[mBJ] K1 Nb3 O9 Rb2 [P3m1]: lowest photon energy hν with α ≥ 10 μm⁻¹ = 4.286 eV, R(589 nm) = 14.19 %, real part of the complex refractive index at 589 nm = 2.209, absorption index k at 589 nm = 0.000, real part of the complex refractive index at 193 nm = 1.054, absorption index k at 193 nm = 0.880
[HSE] Se1 Te1 Zr1 [I2₁2₁2₁]: lowest photon energy hν with α ≥ 10 μm⁻¹ = 2.341 eV, R(589 nm) = 26.21 %, real part of the complex refractive index at 589 nm = 3.094, absorption index k at 589 nm = 0.116, real part of the complex refractive index at 193 nm = 1.428, absorption index k at 193 nm = 1.297
[r2SCAN+rVV10] O3 Pd1 Te1 [P2₁/m], (001) biaxial strain, ε = +2%: lowest photon energy hν with α ≥ 10 μm⁻¹ = 2.164 eV, R(589 nm) = 24.51 %, real part of the complex refractive index at 589 nm = 2.895, absorption index k at 589 nm = 0.410, real part of the complex refractive index at 193 nm = 1.865, absorption index k at 193 nm = 1.329
[r²SCAN] orthorhombic Ba₂In₂O₅: lowest photon energy hν with α ≥ 10 μm⁻¹ = 3.467 eV, R(589 nm) = 14.32 %, real part of the complex refractive index at 589 nm = 2.217, absorption index k at 589 nm = 0.029, real part of the complex refractive index at 193 nm = 2.315, absorption index k at 193 nm = 0.647
[WC] Ba1 P1 Rb1 [F4̄3m]: lowest photon energy hν with α ≥ 10 μm⁻¹ = 1.876 eV, R(589 nm) = 33.81 %, real part of the complex refractive index at 589 nm = 3.535, absorption index k at 589 nm = 0.892, real part of the complex refractive index at 193 nm = 0.858, absorption index k at 193 nm = 1.478
[r²SCAN] Cu1 Ga1 Se4 Sn1 [Imma]: lowest photon energy hν with α ≥ 10 μm⁻¹ = 1.324 eV, R(589 nm) = 31.23 %, real part of the complex refractive index at 589 nm = 3.366, absorption index k at 589 nm = 0.718, real part of the complex refractive index at 193 nm = 1.764, absorption index k at 193 nm = 2.328
[PBE0-1/3] As2 O7 Zn2 [P1̄]: lowest photon energy hν with α ≥ 10 μm⁻¹ = 6.956 eV, R(589 nm) = 7.020 %, real part of the complex refractive index at 589 nm = 1.721, absorption index k at 589 nm = 0.000, real part of the complex refractive index at 193 nm = 2.002, absorption index k at 193 nm = 0.067
[TASK] TlI-type SnS, +1.6% [010] uniaxial strain, lateral dimensions fixed: lowest photon energy hν with α ≥ 10 μm⁻¹ = 2.048 eV, R(589 nm) = 40.50 %, real part of the complex refractive index at 589 nm = 4.424, absorption index k at 589 nm = 0.569, real part of the complex refractive index at 193 nm = 1.342, absorption index k at 193 nm = 2.042 [observed: unstrained SnS (orthorhombic): refractive index = 3.6 (single crystal, infrared, extrapolated to zero wavelength, excluding lattice and free-carrier parts, infrared reflection)]